First-principles data

r2SCAN+rVV10//rev-vdW-DF2 predicts that Zn(Me-amd)(C2H5) adsorbed on Ir(111) (Me-amd: N,N'-dimethylacetamidinate) (remark: the same calculation in rev-vdW-DF2 missed its lab check on binding energies) has an adsorption free energy in the harmonic approximation at 200 °C and 10 Pa of -1.87 eV, an adsorption free energy in the harmonic approximation at 300 °C and 10 Pa of -1.51 eV and an adsorption free energy in the harmonic approximation at 400 °C and 10 Pa of -1.15 eV.
r2SCAN ΔSCF on r2SCAN+rVV10 geometries predicts that a surface W atom (bonded to 10 W, and to C of the adsorbate; 0.1 Å above the adsorbate-free surface's top heavy atom) beside intact adsorbed MeCHO on adsorbate-free W(110) (adsorbate coverage of 0.88 per nm²) (remark: its lab check passed, but had no case like this) has a W 4f7/2 core-level binding energy (CLBE, Fermi-level reference, aligned to one measured peak) of 31.26 eV, a XPS chemical shift of W 4f7/2 from the substrate component of -0.13 eV, an initial-state W 4f7/2 chemical shift referenced to the substrate signal of 0.02 eV and a W 4f7/2 final-state shift vs. the substrate line of -0.15 eV.